Calculated properties

gas-phase reaction Hf(N(CH3)2)4 + cyclo[NHSiH2NHSiH2] → Hf(cyclo[NSiH2NHSiH2])(N(CH3)2)3 + HN(CH3)2, second reactant: a molecular model of a silazane ring of two Si; surface modeled: silicon nitride; ωB97X-D3(BJ) (remark: a structure keeps a stray imaginary mode); reacting H-N bond distance in reactant 2 1.00 Å; H-N Mayer BO (reacting bond, reactant 2) 0.96
gas-phase reaction NH3 + Si(OH)3(Si(OH)3) → SiH(OH)3 + Si(OH)3(NH2), second reactant: a molecular model of an oxygen vacancy, which is an Si-Si bond; surface modeled: silica; ωB97X-D3(BJ); r(H–N) of the reacting bond in the first reactant 1.01 Å; first-reactant Mayer bond order for the H–N bond that undergoes reaction 1.00; d(Si–Si) of the reacting bond in the second reactant 2.32 Å; order of the reacting silicon-silicon bond in the second reactant from Mayer analysis 0.88; q_Hirshfeld(Si) at the reaction site in reactant 2 0.42 e
transition state of the gas-phase reaction Si(CH3)2(N(CH3)2)2 + HOSiH2OSiH2OH → Si(CH3)2(N(CH3)2)(OSiH2OSiH2OH) + HN(CH3)2, singlet path; second reactant: a molecular model of a pair of neighbouring silanols; surface modeled: silica; ωB97X-D3(BJ); incipient H–N bond distance 1.03 Å; Mayer bond order of the developing hydrogen–nitrogen bond 0.89
the transition state of the gas-phase reaction C6H5NH2 + cyclo[NHSiH2NHSiH2] → C6H5NHSiH2NHSiH2NH2, singlet path; second reactant: a molecular model of a silazane ring of two Si; surface modeled: silicon nitride; ωB97X-D3(BJ); length of the H-N bond being cleaved 1.17 Å; Mayer bond order for the H-N bond being cleaved 0.60; length of the Si-N bond being cleaved 2.18 Å; Mayer bond order for the Si-N bond being cleaved 0.49; incipient H–N bond distance 1.45 Å; Mayer bond order of the developing hydrogen–nitrogen bond 0.34
product complex of the gas-phase protolysis Mo(N(CH3)2)4 + CH3OH → Mo(N(CH3)2)3(CH3O) + HN(CH3)2, spin multiplicity 1; ωB97X-D3(BJ); H-N bond distance (bond that forms during the reaction) 1.01 Å; Mayer bond order (MBO) of the H–N bond created during the reaction 0.93
the transition state of the gas-phase reaction HN(CH3)2 + Si(OH)(OSiH3)3 → H2O + Si(OSiH3)3(N(CH3)2), singlet path, step 2 of 2; second reactant: a molecular model of a lone silanol; surface modeled: silica; ωB97X-D3(BJ); scissile H–N bond distance 1.16 Å; MBO of the H–N bond that breaks in the reaction 0.60; scissile Si–O bond distance 2.71 Å; MBO of the Si–O bond that breaks in the reaction 0.05; H-O bond distance (bond that forms during the reaction) 1.36 Å; Mayer bond order (MBO) of the H–O bond created during the reaction 0.40
post-reaction complex in the gas-phase reaction of Hf(CH3CH2NCH3)4 with SiH3OH to give Hf(CH3CH2NCH3)3(OSiH3) and CH3CH2NHCH3, singlet; second reactant: a molecular model of a lone silanol, in its smallest model; surface modeled: silica; ωB97X-D3(BJ); H-N bond distance (bond that forms during the reaction) 1.02 Å; Mayer bond order (MBO) of the H–N bond created during the reaction 0.94
product complex of the gas-phase reaction Mo(N(CH3)2)4 + SiH3NHSiH3 → Mo(N(SiH3)2)(N(CH3)2)3 + HN(CH3)2, singlet; second reactant: a molecular model of an imide bridge; surface modeled: silicon nitride; ωB97X-D3(BJ); H-N bond distance (bond that forms during the reaction) 1.01 Å; Mayer bond order (MBO) of the H–N bond created during the reaction 0.93
reactant complex of the gas-phase reaction Ru(cyclo[CHCHCHCHN])(EtCp) + C6H5OH → Ru(OC6H5)(EtCp) + cyclo[CHCHCHCHNH], singlet; second reactant: a molecular model of a phenolic hydroxyl; surface modeled: an oxidised carbon mask, or a resist; ωB97X-D3(BJ); H-N bond distance (bond that forms during the reaction) 1.78 Å; Mayer bond order (MBO) of the H–N bond created during the reaction 0.06
gas-phase reaction NH3 + cyclo[OSiH2OSiH2OSiH2] → NH2SiH2OSiH2OSiH2OH, second reactant: a molecular model of a siloxane ring of three Si; surface modeled: silica; ωB97X-D3(BJ); r(H–N) of the reacting bond in the first reactant 1.01 Å; first-reactant Mayer bond order for the H–N bond that undergoes reaction 1.00; reacting Si-O bond distance in reactant 2 1.64 Å; Si-O Mayer BO (reacting bond, reactant 2) 1.11; q_Hirshfeld(Si) at the reaction site in reactant 2 0.51 e
intermediate of the gas-phase reaction HN(CH3)2 + Si(OH)(OSiH3)3 → H2O + Si(OSiH3)3(N(CH3)2), singlet, whose only reacting bonds are the old H-N and the new Si-N; second reactant: a molecular model of a lone silanol; surface modeled: silica; ωB97X-D3(BJ); scissile H–N bond distance 1.06 Å; MBO of the H–N bond that breaks in the reaction 0.79; scissile Si–O bond distance 2.65 Å; MBO of the Si–O bond that breaks in the reaction 0.06; H-O bond distance (bond that forms during the reaction) 1.62 Å; Mayer bond order (MBO) of the H–O bond created during the reaction 0.20
gas-phase reaction C6H5NH2 + Si(OCH3)(OSiH3)3 → Si(OH)(OSiH3)3 + C6H5NHCH3, second reactant: a molecular model of a methoxy group; surface modeled: silica; ωB97X-D3(BJ); r(H–N) of the reacting bond in the first reactant 1.01 Å; first-reactant Mayer bond order for the H–N bond that undergoes reaction 0.98; reacting C-O bond distance in reactant 2 1.42 Å; C-O Mayer BO (reacting bond, reactant 2) 0.87; Hirshfeld charge at the C center of the second reactant -0.02 e
transition state of the gas-phase silylation Mo((CH3)3CN)2(N(CH3)2)2 + SiH4 → Mo((CH3)3CN)2(N(CH3)2)(SiH3) + HN(CH3)2, singlet pathway; ωB97X-D3(BJ); incipient H–N bond distance 1.14 Å; Mayer bond order of the developing hydrogen–nitrogen bond 0.58
the gas-phase reaction NH3 + cyclo[CH2SiH2CH2SiH2] → CH3SiH2CH2SiH2NH2, second reactant: a molecular model of a carbosilane ring of two Si; surface modeled: a low-k organosilicate; ωB97X-D3(BJ); H–N distance in the product (broken bond) 4.54 Å; MBO of the broken H–N bond in the product 0.00; interatomic distance R(H-C) of the newly created bond in the product 1.10 Å; Mayer bond order of the new H-C bond in the product 0.94; interatomic distance R(Si-N) of the newly created bond in the product 1.73 Å; Mayer bond order of the new Si-N bond in the product 1.13
transition state of the gas-phase reaction Si(CH3)3(N(CH3)2) + SiH(OSiH3)3 → Si(CH3)3(Si(OSiH3)3) + HN(CH3)2, singlet path; second reactant: a molecular model of a hydride; surface modeled: silica; ωB97X-D3(BJ); incipient H–N bond distance 1.04 Å; Mayer bond order of the developing hydrogen–nitrogen bond 0.82
MoO2Cl2···NH3 reactant complex on the gas-phase addition pathway to MoO(NH2)(OH)Cl2, spin multiplicity 1; ωB97X-D3(BJ); scissile H–N bond distance 1.02 Å; MBO of the H–N bond that breaks in the reaction 0.96; Mo-N bond distance (bond that forms during the reaction) 2.29 Å; Mayer bond order (MBO) of the Mo–N bond created during the reaction 0.44; H-O bond distance (bond that forms during the reaction) 2.81 Å; Mayer bond order (MBO) of the H–O bond created during the reaction 0.00
gas-phase reaction Mo(CO)5 + cyclo[NHSiH2NHSiH2] → MoH(cyclo[NSiH2NHSiH2])(CO)5, second reactant: a molecular model of a silazane ring of two Si; surface modeled: silicon nitride; ωB97X-D3(BJ); H–N distance in the product (broken bond) 3.69 Å; MBO of the broken H–N bond in the product 0.02; interatomic distance R(Mo-H) of the newly created bond in the product 1.72 Å; Mayer bond order of the new Mo-H bond in the product 0.68; interatomic distance R(Mo-N) of the newly created bond in the product 2.12 Å; Mayer bond order of the new Mo-N bond in the product 0.69
an intermediate of the gas-phase reaction HN(CH3)2 + Si(OH)3(Si(OH)3) → SiH(OH)3 + Si(OH)3(N(CH3)2), singlet, whose only reacting bonds are the old H-N and the new Si-N; second reactant: a molecular model of an oxygen vacancy, which is an Si-Si bond; surface modeled: silica; ωB97X-D3(BJ); scissile H–N bond distance 1.10 Å; MBO of the H–N bond that breaks in the reaction 0.64; bond length d_Si–Si of the cleaving bond 3.51 Å; Mayer bond order of the silicon–silicon bond that breaks during the reaction 0.04; H-Si bond distance (bond that forms during the reaction) 2.18 Å; Mayer bond order (MBO) of the H–Si bond created during the reaction 0.55
gas-phase reaction HN(CH3)2 + cyclo[OSiH2OSiH2OSiH2] → CH3N(CH3)SiH2OSiH2OSiH2OH, second reactant: a molecular model of a siloxane ring of three Si; surface modeled: silica; ωB97X-D3(BJ); r(H–N) of the reacting bond in the first reactant 1.01 Å; first-reactant Mayer bond order for the H–N bond that undergoes reaction 0.98; reacting Si-O bond distance in reactant 2 1.64 Å; Si-O Mayer BO (reacting bond, reactant 2) 1.11; q_Hirshfeld(Si) at the reaction site in reactant 2 0.51 e
reactant complex of the gas-phase reaction Si(CH3)3(N(CH3)2) + SiH3OH → Si(CH3)3(OSiH3) + HN(CH3)2, singlet; second reactant: a molecular model of a lone silanol, in its smallest model; surface modeled: silica; ωB97X-D3(BJ); H-N bond distance (bond that forms during the reaction) 1.78 Å; Mayer bond order (MBO) of the H–N bond created during the reaction 0.09
gas-phase reaction WCl5 + cyclo[NHSiH2NHSiH2] → W(cyclo[NSiH2NHSiH2])Cl4 + HCl, second reactant: a molecular model of a silazane ring of two Si; surface modeled: silicon nitride; ωB97X-D3(BJ) (remark: a structure keeps a stray imaginary mode); reacting H-N bond distance in reactant 2 1.00 Å; H-N Mayer BO (reacting bond, reactant 2) 0.96
the reactant complex of the gas-phase protolysis Si(CH3)3(N(CH3)2) + HCl → SiCl(CH3)3 + HN(CH3)2, singlet; ωB97X-D3(BJ); H-N bond distance (bond that forms during the reaction) 1.14 Å; Mayer bond order (MBO) of the H–N bond created during the reaction 0.60
transition state of the gas-phase silylation Si(CH3)3(N(CH3)2) + SiH4 → CH3Si(CH3)2SiH3 + HN(CH3)2, singlet pathway; ωB97X-D3(BJ); incipient H–N bond distance 1.04 Å; Mayer bond order of the developing hydrogen–nitrogen bond 0.82
the gas-phase reaction Hf(CH3O)3Cp + cyclo[NHSiH2NHSiH2] → Hf(cyclo[NSiH2NHSiH2])(CH3O)3 + CpH, second reactant: a molecular model of a silazane ring of two Si; surface modeled: silicon nitride; ωB97X-D3(BJ) (remark: a structure keeps a stray imaginary mode); reacting H-N bond distance in reactant 2 1.00 Å; H-N Mayer BO (reacting bond, reactant 2) 0.96